Q: What does vdW-DF-C09 give for hexagonal ordered Cd<sub>0.5</sub>Zn<sub>0.5</sub>Se (P6<sub>3</sub>mc) (biaxial ε<sub>∥</sub> = +3%, (0001) plane)?
A: The reciprocal of the direction-averaged inverse hole effective mass is 0.230 mₑ.